DFT results

Within HISS, In-deficient site (V_In) with 3 H added, close to the a-HfO₂/a-In₃GaZn₂O₈ interface (3.2 Å into the amorphous In3GaZn2O8 from interface 1) (remark: one site in one model; shallow levels aren't counted) is found to have a stable charge state at the a-In₃GaZn₂O₈ VBM of 2 e and a most stable charge state when E_F lies at the CBM of a-In₃GaZn₂O₈ of 0.00 e.